Calculated properties

When the 155Gd Mössbauer spectrum of BaGd2CuO5 (Pnma) is calculated with r2SCAN, the mean isomer shift δ with respect to a source in SmPd$_{3}$ is 0.50 mm/s.

When the 155Gd Mössbauer spectrum of Gd5Ru2 (C2/c) is calculated with r2SCAN, the mean isomer shift δ with respect to a source in SmPd$_{3}$ is 0.02 mm/s.

When the 155Gd Mössbauer effect in Gd$_{2}$MnSbO$_{7}$ (Imma) is calculated with r2SCAN, the mean isomer shift δ with respect to a source in SmPd$_{3}$ is 0.56 mm/s.

We ran r2SCAN on the 155Gd Mössbauer effect in GdCo$_{3}$P$_{2}$ (Pmmn) and found that its mean isomer shift δ with respect to a source in SmPd$_{3}$ is 0.49 mm/s.

When the 155Gd Mössbauer effect in Gd$_{2}$NBr$_{3}$ (P$\bar{1}$) is calculated with r2SCAN+rVV10, the mean isomer shift δ with respect to a source in SmPd$_{3}$ is 0.53 mm/s.

We ran r2SCAN on the 155Gd Mössbauer effect in Gd$_{5}$Mo$_{2}$O$_{12}$ (P1) and found that its mean isomer shift δ with respect to a source in SmPd$_{3}$ is 0.53 mm/s.

When the 155Gd Mössbauer effect in Gd$_{2}$H$_{2}$I$_{3}$Cl (P3m1) is calculated with r2SCAN+rVV10, the mean isomer shift δ with respect to a source in SmPd$_{3}$ is 0.63 mm/s.

We ran r2SCAN on the 155Gd Mössbauer effect in KGd$_{2}$NbO$_{6}$ (C2/m) and found that its mean isomer shift δ with respect to a source in SmPd$_{3}$ is 0.56 mm/s.

We ran r2SCAN on the 155Gd Mössbauer effect in Gd$_{3}$AgO$_{6}$ (P$\bar{1}$) and found that its mean isomer shift δ with respect to a source in SmPd$_{3}$ is 0.52 mm/s.

When the 155Gd Mössbauer effect in Gd$_{4}$Al$_{4}$O$_{11}$ (Pm) is calculated with r2SCAN, the mean isomer shift δ with respect to a source in SmPd$_{3}$ is 0.58 mm/s.

When the 155Gd Mössbauer effect in Gd$_{10}$Si$_{8}$O$_{3}$ (P6/mmm) is calculated with r2SCAN, the mean isomer shift δ with respect to a source in SmPd$_{3}$ is 0.51 mm/s.

We ran r2SCAN+rVV10 on the 155Gd Mössbauer effect in Gd$_{2}$H$_{2}$Br$_{3}$Cl (P3m1) and found that its mean isomer shift δ with respect to a source in SmPd$_{3}$ is 0.61 mm/s.

We ran r2SCAN on the 155Gd Mössbauer effect in Gd$_{3}$Bi$_{2}$O$_{8}$ (Cm) and found that its mean isomer shift δ with respect to a source in SmPd$_{3}$ is 0.50 mm/s.

We ran r2SCAN on the 155Gd Mössbauer effect in Sm-type gadolinium and found that its mean isomer shift δ with respect to a source in SmPd$_{3}$ is 0.06 mm/s.

We ran r2SCAN on the 155Gd Mössbauer spectrum of GdPd3As2 (C2/m) and found that its mean isomer shift δ with respect to a source in SmPd$_{3}$ is 0.64 mm/s.

When the 155Gd Mössbauer effect in Gd$_{3}$Ni$_{7}$B$_{2}$ (P6$_{3}$/mmc) is calculated with r2SCAN, the mean isomer shift δ with respect to a source in SmPd$_{3}$ is 0.06 mm/s.